According to r²SCANh, GaAl₅P₃As₃ [P3m1, #156] (at 1 GPa) has a calculated E_g (direct) of 2.572 eV.